- Al3La4O10(101) (space group No. 139): DFT (PBEsol) workfunction 2.5 eV
- BaCdFP (space group No. 129): DFT (r2SCAN) K_0 53 GPa
- AgCl4Li (space group No. 15): r²SCAN+rVV10 a-axis lattice thermal conductivity at 300 K (r2SCAN, phonon BTE) 0.80 W/mK, phonon thermal conductivity along b at 300 K from r²SCAN Boltzmann transport calculations 1.35 W/mK, κ_L along c at 300 K (r2SCAN-BTE) 1.50 W/mK, MFP below which phonons contribute 50% of κ_lat at 300 K (r²SCAN, BTE) 6.7 nm, mean κ_lat at 300 K with no phonon–isotope scattering (r2SCAN phonon BTE) 1.15 W/mK, four-phonon contribution to the total scattering rate of heat-carrying phonons at 300 K (BTE, r2SCAN) 13.0 %
- BaO4Se(210) (space group No. 62): r²SCAN+rVV10 surface energy γ 0.5 J m⁻²
- AlKSb4(001) (space group No. 62): DFT (r2SCAN) (remark: may be polar) surface energy γ 0.5 J m⁻²
- Ca2CoTaO6 (space group P21/m): r²SCAN+U magnetization M 0.0 μ_B/atom
- CdZnSi2P4 (space group I-4): DD-r²SCANH with spin-orbit coupling smallest vertical gap relative to the band gap E_g, both from DD-r2SCANH 0.00 eV
- GeO3Sr (space group No. 221): DFT (r2SCAN) electron DOS mass 0.18 m_e, valence-band DOS effective mass 4.77 m_e, m*_e along the lightest axis 0.19 m_e, largest principal value of the conduction-band effective mass tensor 0.19 m_e, abs(E_c↑ − E_c↓) 0.00 eV, smallest separation ΔE_min to the next band for near-edge hole states 0.00 eV